Compound  Space group  System  Theory  Remark  Result
amorphous Al2O3 with 7.2 OH per nm²  -  reaction SiPh(OMe)3 → SiPh(OMe)2* + OMe* (SiPh(OMe)3 = trimethoxy(phenyl)silane), 2.22 nm² cell  ωB97M-V//r²SCAN+rVV10  not checked against measurements; a product has no bond to the surface, and might desorb; one patch of a glass that a learned potential made; the slab has a lower form  ΔE_rxn (separated reactants → adsorbed products) -1.20 eV
a-SiO2 slab with 4.1 surface OH per nm²  -  trichloro(cyclopentadienyl)hafnium adsorbed on a full inhibitor layer of (dimethylamino)trimethylsilane (bound by SiMe3(NMe2) + H* → SiC3H9* + C2H7N; 2.8 per nm²), simulation cell cross-section 1.45 nm²  transition-state theory on ωB97M-V//r²SCAN+rVV10  not checked against measurements; one patch of a glass that a learned potential made; the slab has a lower form; with estimated vibrations  base-10 logarithm of the rate constant for desorption of the intact molecule in s⁻¹ at 150 °C 10.9; base-10 logarithm of the rate constant for desorption of the intact molecule in s⁻¹ at 250 °C 12.3
the reaction HMe-amd* → Me-amd* + H* on Ir(111)  -  HMe-amd: N,N'-dimethylacetamidine, Me-amd: N,N'-dimethylacetamidinate  rev-vdW-DF2  -  N–H distance in the transition state, breaking bond 1.39 Å; magnitude of the imaginary vibrational wavenumber at the saddle point, slab kept rigid 1131 cm⁻¹; net Bader charge of the adsorbate at the transition state 0.03 e; ΔZPE‡ (forward) -0.19 eV
amorphous indium-zinc oxide (1:1 In:Zn)  -  H atom (of a hydroxyl; nearest O at 0.979 and 2.26 Å; its O has In at 2.27 Å (which has 6 O), In at 2.31 Å (5 O), In at 2.41 Å (5 O)) at interstitial H (charge -1; as a hydroxyl; nearest metals In at 2.6 Å, In at 2.7 Å, In at 2.7 Å, Zn at 2.9 Å and Zn at 3.1 Å)  HSE06 on r²SCAN geometries  such values missed their lab check, which had only other elements; a learned potential made the glass; metals trap two of the electrons, and in HSE06 such forms are almost never as stable as charge +1; includes a lasting rearrangement of the glass  ²H quadrupole coupling constant C_Q 0.264 MHz; quadrupolar asymmetry parameter ηQ 0.05
Al at the Σ5 (310)[001] symmetric tilt grain boundary in bcc Mo  -  substituting for Mo, 1.27 solute atoms per nm²  LAK + Landauer transport  the same calculation in r2SCAN missed its lab check on pure metals' clean boundaries; may not be converged  change in specific resistance relative to the clean grain boundary 0.158 fΩ m²; resistance-area product 0.861 fΩ m²; mean electron reflection probability 50.5 %; G/A (Landauer) 0.5858 ×10¹⁵ S/m²
Si27C18O45H54 model of organosilicate glass (SiCOH) with a methyl-to-silicon ratio of 2:3  -  reaction Si-O + NH3 → Si-NH2 + H-O of one molecule with one Si-O bond, lowest value found among bonds of this type  PBE0-D3(BJ) on r²SCAN+rVV10 geometries  barely checked against measurements; the glass is a bond-switching model; probably about 0.2 eV too low, to judge by coupled cluster on molecules  ΔE‡ (relative to the separated gas molecule and glass) 0.98 eV
indium arsenide (InAs)  F-43m, No. 216  interstitial sodium at an intrinsic stacking fault on the (111) plane, charge state +1  HSE06 on r²SCAN geometries (VASP)  not checked against measurements; uncertain by about 0.005 eV from the potential step across the fault  minimum segregation energy over sites in the planar fault, for the side of the polar fault on which the defect has the lower energy, negative if bound to the fault -0.250 eV
C54 TiSi2  Fddd  P on Si's site next to a vacancy of Si, in the lowest form on its migration path  RPBE  a rival form or path lies close; not checked against measurements  P_min, lowest principal value of the elastic dipole tensor Pij (P > 0 for expansion) -3.4 eV; second-largest principal component of the elastic dipole tensor (positive if the defect expands the lattice) -2.2 eV; P1 (elastic dipole principal values ordered P1 ≥ P2 ≥ P3, positive for dilatation of the crystal) -1.3 eV
amorphous In-Ga oxide (In:Ga = 3:1)  -  O atom (bonded to 1 In and 2 Ga; 2.96 Å from the defect) at interstitial H (charge -1; as H on metal; nearest metals In at 1.8 Å, In at 1.9 Å, Ga at 3.1 Å, In at 3.2 Å and In at 3.4 Å)  HSE06 on r²SCAN geometries  such values missed their lab check; a learned potential made the glass; usually not the lowest form at this charge; includes a lasting rearrangement of the glass  ¹⁷O C_Q 6.12 MHz
SiO2 on the polar faces of 4H-SiC  -  Si atom (bonded to 1 H at 1.50 Å and 4 O at 1.69 to 1.74 Å; bonded to the added H; 5.1 Å into the amorphous SiO2 from the interface at the C face (000-1) of 4H-SiC) at interstitial H (charge -1; 4.7 Å into the amorphous SiO2 from the interface at the C face (000-1) of 4H-SiC) in a stack  r²SCAN ΔSCF on HSE06 geometries  atoms' shifts narrowly missed their lab check; one small model of the interface; the frozen core made Si's shifts 12% too large in test molecules; includes this model's interface dipole  Si 2p XPS peak shift toward higher binding energy relative to the mean line inside defect-free 4H-SiC 0.45 eV
V + As system (two neutral atoms in free space)  -  lowest-energy electronic solution found, vs. two non-interacting atoms  scalar-relativistic Hartree-Fock  not checked against measurements  interaction energy at a separation of 1.2 Å 47.22 eV; interaction energy at a separation of 1.3 Å 31.14 eV; interaction energy at a separation of 1.4 Å 20.93 eV; interaction energy at a separation of 1.5 Å 14.25 eV; interaction energy at a separation of 1.6 Å 9.787 eV; interaction energy at a separation of 1.8 Å 4.324 eV
the hcp Ru(0001) / 7 F atoms per nm² / hcp Ru(0001) junction  -  listed from the bottom up, close-packed rows parallel  r2SCAN  this method missed its lab check; an idealized interface  W_sep at the weakest cut 2.79 J m-2
single Ir atom on freestanding 1T-HfS2 monolayer with two S vacancies at nearest sites on opposite faces  -  adsorption geometry, 46-atom sheet under periodic boundary conditions  HSE06+rVV10 on r²SCAN+rVV10 geometries  the spin state depends on the k-mesh  highest occupied molecular orbital (HOMO) energy with respect to the vacuum on the atom's side of the sheet -5.05 eV; E_LUMO − E_vac (atom side) -4.70 eV
dissociation of adsorbed AlClF2 into adsorbed AlClF and F on the Al/Ni-terminated NiAl(110) surface  -  -  harmonic transition-state theory on r²SCAN+rVV10//rev-vdW-DF2  the same calculation in rev-vdW-DF2 missed its lab check on barriers  log10 of the rate constant of the forward reaction in s⁻¹ at 200 °C 3.6; log10 of the rate constant of the forward reaction in s⁻¹ at 300 °C 5.3; log10 of the rate constant of the forward reaction in s⁻¹ at 400 °C 6.5; log10 of the reverse reaction rate per site in s⁻¹ at unit coverages and 300 °C 11.1; log10 of the reactive sticking coefficient at 300 °C 0.0
bare Si(100) slab with p(2×2) dimer buckling  -  Si atom (in CH3Cl2Si; bonded to C and 2 Cl, and to Si of the surface) of reacted SiMeCl3 (split into CH3Cl2Si (on Si) and Cl (on Si)), adsorption density 0.85 nm⁻²  HSE06 ΔSCF on r²SCAN+rVV10 geometries  its lab check passed, but had no case like this; other products may be lower  Si 2p3/2 core-level binding energy (CLBE, from the surface's pre-adsorption vacuum level, aligned to one measured peak) 106.69 eV; binding energy offset of the silicon 2p3/2 photoemission peak from the substrate's own peak 2.40 eV
solid Ir(C5H6ClO2)3 (C5H6ClO2 has SMILES CC(=O)C(Cl)=C(C)[O-])  -  molecular crystal, space group C2/c, Z = 2 in the primitive cell, hypothetical structure based on the Fe analogue  r²SCAN-D4//rev-vdW-DF2  the same calculation in rev-vdW-DF2 missed its lab check on differences between like compounds  static sublimation energy without vibrational contributions 132.3 kJ mol⁻¹; sublimation enthalpy at 298 K, estimated as the static lattice energy magnitude minus 2RT 127.3 kJ mol⁻¹; dispersion component (D4) of the static energy of sublimation 93.5 kJ mol⁻¹